{"compound": "C18H12F4", "space_group": "P-1", "system": "+2% uniaxial strain along [010], other dimensions held", "method": "r2SCAN+D3(BJ)", "remark": "doubtful", "electron effective mass m* [mₑ]": 1.19}
{"compound": "MgZn₃STe₃", "space_group": "Amm2", "system": "under uniaxial strain of -2% in the [100] direction", "method": "PBEsol", "electron effective mass m* [mₑ]": 0.10}
{"compound": "Ti₂Pt₂InSb", "space_group": "I-42d", "system": "(001) biaxial strain, ε = -1.2%", "method": "r2SCAN", "electron effective mass m* [mₑ]": 0.69}
{"compound": "Zn₂SnGeO₆", "space_group": "R3", "method": "PBEsol", "electron effective mass m* [mₑ]": 0.20}
{"compound": "Li₅SbO₅", "space_group": "C2/m", "method": "LDA", "electron effective mass m* [mₑ]": 0.56}
{"compound": "Lu₂SeO₅", "space_group": "Aem2", "system": "at the lattice parameters of Bi₂SeO₅", "method": "r2SCAN+rVV10", "electron effective mass m* [mₑ]": 0.96}
{"compound": "Cd₅HgS₃Te₃", "space_group": "Cm", "system": "(001) in-plane biaxial strain of +1.6%, no out-of-plane cell relaxation", "method": "LAK", "electron effective mass m* [mₑ]": 0.11}
{"compound": "CdS", "space_group": "R3m", "system": "under uniaxial strain of +3% in the [1-100] direction", "experimental value": "unstrained CdS (wurtzite, zincblende): electron mass = 0.21 m_e (300 K)", "method": "r2SCAN", "electron effective mass m* [mₑ]": 0.15}
{"compound": "PtN2", "space_group": "Pa-3", "method": "r2SCAN", "electron effective mass m* [mₑ]": 0.57}
{"compound": "Ag₂ZnSiS₄", "space_group": "Pc", "system": "pressure: 3 GPa", "method": "GLLB-SC", "electron effective mass m* [mₑ]": 0.23}
{"compound": "Sr₄Si₃O₁₀", "space_group": "I4/mmm", "method": "mTASK", "electron effective mass m* [mₑ]": 0.49}
{"compound": "Ga₃SbSe₂Te₄", "space_group": "Pm", "method": "rev-vdW-DF2", "remark": "doubtful", "electron effective mass m* [mₑ]": 0.31}
{"compound": "HCl", "space_group": "Pnma", "system": "pressure: 1.5 GPa", "method": "rev-vdW-DF2", "remark": "doubtful: the result may have an error that comes from the set-up or the analysis", "electron effective mass m* [mₑ]": 0.54}
{"compound": "LiSn₂Cl₅", "space_group": "P1", "method": "r2SCAN", "electron effective mass m* [mₑ]": 0.66}
{"compound": "PbMn₂F₆", "space_group": "P-31m", "method": "mBJ", "electron effective mass m* [mₑ]": 0.81}
{"compound": "CdB₂O₄", "space_group": "I4/m", "method": "LDA", "electron effective mass m* [mₑ]": 0.61}
{"compound": "Ca2ScBiO6", "space_group": "Fm-3m", "method": "r2SCAN", "electron effective mass m* [mₑ]": 0.51}
{"compound": "C₄H₉N", "space_group": "P2₁/c", "system": "applied [100]–[010] shear of +6.75%", "method": "r2SCAN+D3(BJ)", "remark": "doubtful: the cell may not be fully relaxed", "electron effective mass m* [mₑ]": 1.28}
{"compound": "Sc2YAlN4", "space_group": "Cm", "method": "PBEsol", "remark": "doubtful: it relaxed to a cell whose proportions differ from the given one's by over 8%", "electron effective mass m* [mₑ]": 0.28}
{"compound": "BeCd₅S₆", "space_group": "P3m1", "method": "r2SCAN", "electron effective mass m* [mₑ]": 0.19}
{"compound": "Ti₃Ni₃Ge₂Si", "space_group": "Imm2", "method": "r2SCAN", "remark": "doubtful", "electron effective mass m* [mₑ]": 0.91}
{"compound": "Cs₂NpI₆", "space_group": "Fm-3m", "method": "r2SCAN", "remark": "doubtful", "electron effective mass m* [mₑ]": 2.68}
{"compound": "GeAsSe", "space_group": "Pnna", "system": "(001) biaxial strain, ε = +0.75%", "method": "rev-vdW-DF2", "electron effective mass m* [mₑ]": 0.31}
{"compound": "CO₂", "space_group": "Pa-3", "system": "pressure: 4 GPa", "method": "rVV10", "electron effective mass m* [mₑ]": 0.77}
{"compound": "C7H8S", "space_group": "P21", "system": "+3.6% biaxial strain in the (010) plane, other dimensions held", "method": "LDA", "electron effective mass m* [mₑ]": 1.70}
{"compound": "Ga₃AlTeSe₃", "space_group": "P3m1", "method": "r2SCAN+D3(BJ)", "electron effective mass m* [mₑ]": 0.19}
{"compound": "C18H14O2Se2", "space_group": "P-1", "method": "r2SCAN+D3(BJ)", "remark": "doubtful", "electron effective mass m* [mₑ]": 1.17}
{"compound": "SnGe6Se3Te4", "space_group": "R3m", "method": "r2SCAN", "remark": "doubtful: the gap is so narrow that the bands may be inverted", "electron effective mass m* [mₑ]": 0.20}
{"compound": "Ga₈P₇Sb", "space_group": "I-42m", "method": "PBEsol+D3(BJ)", "electron effective mass m* [mₑ]": 0.14}
{"compound": "C₄F₆", "space_group": "R-3m", "method": "r2SCAN+D3(BJ)", "remark": "doubtful", "electron effective mass m* [mₑ]": 8.43}
{"compound": "Ga₂Al₃P₅", "space_group": "R3m", "system": "+3.6% strain along the [11-20] axis, no transverse cell relaxation", "method": "r2SCAN", "electron effective mass m* [mₑ]": 0.36}
{"compound": "alpha-GeSe", "space_group": "Pnma", "method": "TM", "electron effective mass m* [mₑ]": 0.26}